DFT results

Crystal & Space group & Case & Functional & Remark & Result \\
\hline
monoclinic Cu$_3$In$_2$AlO$_6$ (copper indium aluminum oxide) & No. 12 & [001] axis strained uniaxially by +1.5% & PET-MAD-S 1.6 (machine-learned potential) & - & energy relative to the unstrained cell 0.870 meV/atom; uniaxial stress, positive in tension 1.502 GPa \\
WSSe & - & ultrathin sheet, +1% equibiaxial in-plane strain & PBE & - & energy relative to the unstrained cell 2.721 meV/atom; mean in-plane stress, positive in tension 1.530 N/m \\
orthorhombic PbSi$_4$CGe$_4$ & No. 44 & (001) in-plane biaxial strain of +3% & PET-MAD-S 1.6 (machine-learned potential) & - & energy relative to the unstrained cell 14.11 meV/atom; mean in-plane stress, positive in tension 3.556 GPa \\
tetragonal perovskite barium metatitanate & - & [110], [001] shear strain component = +1.8% & PET-OMat-S (machine-learned potential) & doubtful: the cells may differ in a second way, such as a distortion that only some of them made, so their differences needn't come from the stated change & energy relative to the unstrained cell -0.847 meV/atom; shear stress 0.961 GPa \\
rhombohedral Cd$_2$SSe & No. 166 & (0001) in-plane biaxial strain of -1.6% & PBE & - & energy relative to the unstrained cell 4.052 meV/atom; mean in-plane stress, positive in tension -1.831 GPa \\
Bi2Br3I3 & - & sheet, +1.2% uniaxial strain in its plane, at right angles to a shortest lattice vector & PBE & - & energy relative to the unstrained cell 0.237 meV/atom; uniaxial stress, positive in tension 0.107 N/m \\
orthorhombic LiGaO$_2$ (lithium metagallate) & No. 33 & [010] axis strained uniaxially by -1% & MACE-MPA-0+D3(BJ) (machine-learned potential) & - & energy relative to the unstrained cell 0.379 meV/atom; uniaxial stress, positive in tension -1.122 GPa \\
orthorhombic SnSi$_3$ (tin silicide) & No. 42 & (010) in-plane biaxial strain of +1.5% & PBEsol & - & energy relative to the unstrained cell 4.161 meV/atom; mean in-plane stress, positive in tension 1.820 GPa \\
monoclinic Cu$_2$AuAgLa$_4$Se$_8$ & No. 3 & [010] axis strained uniaxially by -1.5% & PBEsol & - & energy relative to the unstrained cell 0.693 meV/atom; uniaxial stress, positive in tension -0.617 GPa \\
trigonal MgZn$_5$O$_6$ (magnesium zinc oxide) & No. 156 & +3% (10$\bar{1}$0) biaxial strain, out-of-plane dimension fixed & PET-OMAD-S (machine-learned potential) & - & energy relative to the unstrained cell 19.15 meV/atom; mean in-plane stress, positive in tension 8.157 GPa \\
orthorhombic InGa$_2$AlSb$_4$ (indium gallium aluminum antimonide) & No. 25 & (100) in-plane biaxial strain of -1.5% & PBEsol & - & energy relative to the unstrained cell 4.533 meV/atom; mean in-plane stress, positive in tension -1.576 GPa \\
cubic strontium titanium trioxide & - & ε = +2.4% along [111], all other strain components zero & rigid-ion Morse (force field) & - & energy relative to the unstrained cell 7.012 meV/atom; uniaxial stress, positive in tension 7.599 GPa \\
orthorhombic TiTaO$_4$ (titanium tantalum oxide) & No. 65 & [010] axis strained uniaxially by -1% & CHGNet 0.3.0 (machine-learned potential) & - & energy relative to the unstrained cell 0.805 meV/atom; uniaxial stress, positive in tension -2.013 GPa \\
tetragonal HgZnTe$_2$ (mercury zinc telluride) & No. 115 & (110) in-plane biaxial strain of +1.5% & Stillinger-Weber (force field) & - & energy relative to the unstrained cell 2.376 meV/atom; mean in-plane stress, positive in tension 0.824 GPa \\
rhombohedral La$_4$Zr$_3$O$_{12}$ (lanthanum zirconium oxide) & No. 148 & +1% (0001) biaxial strain, out-of-plane dimension fixed & MACE-MPA-0 (machine-learned potential) & - & energy relative to the unstrained cell 3.540 meV/atom; mean in-plane stress, positive in tension 3.941 GPa \\
orthorhombic intermetallic NiFe & No. 69 & [100] axis strained uniaxially by -1% & SevenNet-0 (machine-learned potential) & - & energy relative to the unstrained cell 0.443 meV/atom; uniaxial stress, positive in tension -1.318 GPa \\
Mn2CoCuSb2 & P-4m2 & -1.5% biaxial strain in the (100) plane & MACE-MPA-0 (machine-learned potential) & - & energy relative to the unstrained cell 4.154 meV/atom; mean in-plane stress, positive in tension -2.599 GPa \\
Ru2GeSi & P21 & -1.6% uniaxial strain along [010] & MACE-MPA-0 (machine-learned potential) & - & energy relative to the unstrained cell 2.060 meV/atom; uniaxial stress, positive in tension -3.036 GPa \\
monoclinic Y$_6$ScInN$_8$ (yttrium scandium indium nitride) & No. 12 & [001], [010] shear strain component = +1.8% & SevenNet-l3i5+D3(BJ) (machine-learned potential) & - & energy relative to the unstrained cell 1.408 meV/atom; shear stress 1.804 GPa \\
cubic intermetallic Mo$_6$IrAu & No. 200 & (110) in-plane biaxial strain of +3% & PET-OMAD-S (machine-learned potential) & - & energy relative to the unstrained cell 29.04 meV/atom; mean in-plane stress, positive in tension 9.898 GPa \\
orthorhombic Cu$_2$AlGaO$_4$ (copper aluminum gallium oxide) & No. 44 & (001) in-plane biaxial strain of -0.5% & PBEsol & - & energy relative to the unstrained cell 0.818 meV/atom; mean in-plane stress, positive in tension -2.236 GPa \\
tetragonal SiGe & No. 119 & [110] axis strained uniaxially by +2% & Tersoff (force field) & - & energy relative to the unstrained cell 2.866 meV/atom; uniaxial stress, positive in tension 2.162 GPa \\
Ta2Nb2WC5 & R-3m & -2% biaxial strain in the (0001) plane & PET-MAD-S 1.6 (machine-learned potential) & - & energy relative to the unstrained cell 10.94 meV/atom; mean in-plane stress, positive in tension -8.283 GPa \\
NiPtAg6Cu8 & Pm & -2.4% biaxial strain in the (010) plane & PET-OMAD-S (machine-learned potential) & - & energy relative to the unstrained cell 11.29 meV/atom; mean in-plane stress, positive in tension -5.500 GPa \\